Simulation summary

LaWN2 (C2/m)
functional: DFT (PBEsol)
remark: doubtful: it relaxed to a cell whose proportions differ from the given one's by over 8%
computed Eg: 0.00 eV

Zr6Ga2Al, (10-10) film, about 13 Å thick (on the ordered crystal's own axes), with Si for the outermost Ga
functional: N12
computed Eg: 0.00 eV

Ba4CaTe5, (11-20) film, about 10 Å thick ({110} on the underlying cubic axes), with Pb for the outermost Ba
functional: hybrid DFT (HSE06)
computed Eg: 1.37 eV

tetragonal AgIn2Sn2(100) surface (I4mm), slab thickness = 13.0 Å
functional: DFT (LDA)
computed Eg: 0.00 eV

hexagonal TaIrRh(10-10) surface (P6_3/mmc), slab thickness = 7.6 Å
functional: rMS-RPBEl
computed Eg: 0.00 eV

MgTi5N6 (C2/m), (010) surface, 4.5 Å film
functional: HSE12s
computed Eg: 0.00 eV

monoclinic Pd2Pt3Te (C2/m)
functional: hybrid DFT (HSE06)
computed Eg: 0.00 eV

tetragonal La2Pt2Au (P4/mbm)
functional: hybrid DFT (HSE06)
computed Eg: 0.00 eV

B11 TiAu(100) surface (P4/nmm), slab thickness = 8.3 Å
functional: MS-B86bl
computed Eg: 0.00 eV

monoclinic HfZrSSe3 (Cm), 2D sheet, 3-layer
functional: HSE06+D3
computed Eg: 1.24 eV

La2GaAl5 (Amm2), (010) surface, 13.2 Å film
functional: hybrid DFT (HSE06)
computed Eg: 0.00 eV

orthorhombic La4PAs3 (Cmmm)
functional: DFT (PBEsol)
computed Eg: 0.00 eV

KNa2VO4 (I-42m), (100) surface, 5.7 Å film
functional: vdW-DF-cx
computed Eg: 3.58 eV

rhombohedral CaSn2 (R-3m)
functional: DFT (LDA)
computed Eg: 0.00 eV

orthorhombic TlFeBr4(001) surface (Pnna), slab thickness = 5.1 Å
functional: HISS
remark: not the ground state
computed Eg: 3.59 eV

RhPt2Sn4 (R-3m)
functional: hybrid DFT (HSE06)
computed Eg: 0.00 eV

triclinic PtCu4Ni2 (P-1)
functional: r2SCAN+rVV10
computed Eg: 0.00 eV

trigonal CaY2Te3(11-20) surface (P-3m1), slab thickness = 8.7 Å
functional: vdW-DF2
computed Eg: 0.00 eV

rhombohedral RbAmO2F2(11-20) surface (R-3m), slab thickness = 4.2 Å
functional: HSE12s
computed Eg: 4.34 eV

trigonal Sc6Ag5AuAl6 (P3)
functional: r2SCAN+D3(BJ)-ATM
computed Eg: 0.00 eV

hexagonal KNa2(10-10) surface (P6_3/mmc), slab thickness = 12.7 Å
functional: hybrid DFT (HSE06)
computed Eg: 0.00 eV

tetragonal KRh2As2 (I4/mmm)
functional: DFT (r2SCAN)
computed Eg: 0.00 eV

hexagonal SrIn5(11-20) surface (P6/mmm), slab thickness = 10.3 Å
functional: hybrid DFT (HSE06)
computed Eg: 0.00 eV

monoclinic Sr8BiSb2AsBr4 (Pm)
functional: DFT (PBEsol)
computed Eg: 0.73 eV

orthorhombic Ba4AsSe2(110) surface (Cmcm), slab thickness = 8.7 Å
functional: hybrid DFT (HSE06)
computed Eg: 0.16 eV

monoclinic Sb6SeTe8 (C2/m), 2D sheet, 2-layer
functional: HISS
computed Eg: 0.86 eV

hexagonal Sc2Ni3Si(10-10) surface (P6_3/mmc), slab thickness = 4.3 Å
functional: hybrid DFT (HSE06)
computed Eg: 0.00 eV

Mn3BeSe4 (P-43m)
functional: HSE03
remark: not the ground state
computed Eg: 1.91 eV

tetragonal YScInN3(100) surface (P4/nmm), slab thickness = 8.3 Å
functional: hybrid DFT (HSE06)
computed Eg: 0.58 eV

cubic SrCaAuAg(110) surface (F-43m), slab thickness = 10.5 Å
functional: DFT (PBEsol)
computed Eg: 0.00 eV

tetragonal Cs2NiBr5(100) surface (I4mm), slab thickness = 18.8 Å
functional: DFT (r2SCAN)
computed Eg: 0.54 eV

tetragonal Zr4AuAs(101) surface (P4/mcc), slab thickness = 8.4 Å
functional: DFT (r2SCAN)
computed Eg: 0.00 eV